{"formula": "tetragonal BaTe₃", "sg": "P4̄2₁m, no. 113", "xc": "DFT-HSE06", "computed band-gap energy [eV]": 1.50}
{"formula": "1L-BN/1L-ZnPS₃", "xc": "HSE06 with r2SCAN's spin-orbit shift", "computed band gap of ZnPS₃ [eV]": 3.43, "computed band gap of BN [eV]": 5.65}
{"formula": "Cmce LaOS(111) on P-3m1 HfS2(0001)", "xc": "r2SCAN+rVV10 with HSE06 band edges", "barrier height for holes going from LaOS to HfS₂ [eV]": 1.34, "barrier height for electrons going from HfS₂ to LaOS [eV]": 2.00}
{"formula": "1L-GaS/1L-HfNCl", "xc": "r2SCAN+rVV10 with HSE06 band edges", "barrier height for electrons going from HfNCl to GaS [eV]": 0.602}
{"formula": "Cmcm Hf3AlN(001) on Fm-3m ThO2(111)", "xc": "r2SCAN+rVV10", "shortest nearest-neighbor distance across the interface [Å]": 1.95, "dipole-induced potential shift at the interface [eV]": 1.66}
{"formula": "I4₁/amd HfSiO₄(101)/F4̄3m InSb(110) stack", "xc": "r2SCAN+rVV10 with HSE06 band edges", "barrier height for holes going from HfSiO₄ to InSb [eV]": -3.37, "barrier height for electrons going from InSb to HfSiO₄ [eV]": 3.84}
{"formula": "Fd-3m MgSc2S4(110) on P-4m2 CdZnTe2(100) [zincblende (110)]", "xc": "r2SCAN+rVV10 with HSE06 band edges", "barrier height for holes going from MgSc₂S₄ to CdZnTe₂ [eV]": -1.62, "barrier height for electrons going from CdZnTe₂ to MgSc₂S₄ [eV]": -0.537}
{"formula": "Fm3̄m Ni(111)/Pnma ThS₂(001) interface", "xc": "r2SCAN+rVV10 with HSE06 band edges", "remark": "this method failed a lab check: a barrier's change between two metals on one substrate", "n-SBH [eV]": 0.241, "p-SBH [eV]": 1.41}
{"formula": "Fm3̄m TbAs(100) covered by P4/mbm Hf₃Ge₂(100)", "xc": "r2SCAN+rVV10", "work of separation per unit area [J m-2]": 1.75, "shortest nearest-neighbor distance across the interface [Å]": 2.53, "Φ(Hf₃Ge₂) − Φ(TbAs) [eV]": -0.490}
{"formula": "P4/nmm BaHfN₂(001) covered by Fm3̄m AgBr(100), fit 2", "xc": "r2SCAN+rVV10", "work of separation per unit area [J m-2]": 0.951, "shortest nearest-neighbor distance across the interface [Å]": 2.06, "dipole-induced potential shift at the interface [eV]": 1.86}
{"formula": "1L-CH/1L-InSe", "xc": "r2SCAN+rVV10", "interlayer adhesion energy [meV Å⁻²]": 12.1, "vertical distance between the layers [Å]": 2.81, "interface dipole (ID) [eV]": -0.0722}
{"formula": "bilayer LuPS4", "xc": "r2SCAN+rVV10", "interlayer normal stiffness [GPa/nm]": 38.4, "shear stiffness Ks [GPa/nm]": 14.0, "spacing between the closest atomic planes of the two layers [Å]": 1.72}
{"formula": "In", "sg": "I4/mmm", "xc": "DFT-r2SCAN", "net magnetization [Bohr magnetons per atom]": 0.00}
{"formula": "Fm3̄m Rh(100)/F4̄3m InP(110) interface, fit 4", "xc": "r2SCAN+rVV10 with HSE06 band edges", "remark": "this method failed a lab check: a barrier's change between two metals on one substrate", "n-SBH [eV]": 0.741, "p-SBH [eV]": 0.640, "experiment": "Rh on InP: Schottky barrier for holes 0.82 eV (p-type, in hydrogen atmosphere)"}
{"formula": "Fd3̄m MgAl₂O₄(100)/P4̄m2 InGaAs₂(112) [zincblende (110)] stack, fit 4", "xc": "r2SCAN+rVV10 with HSE06 band edges", "barrier height for holes going from MgAl₂O₄ to InGaAs₂ [eV]": -4.86, "barrier height for electrons going from InGaAs₂ to MgAl₂O₄ [eV]": 1.85}
{"formula": "P63/mmc WS2(0001) on P21/c Ba3P14(011)", "xc": "r2SCAN+rVV10", "work of separation per unit area [J m-2]": 0.0328, "shortest nearest-neighbor distance across the interface [Å]": 3.27, "dipole-induced potential shift at the interface [eV]": -0.0151}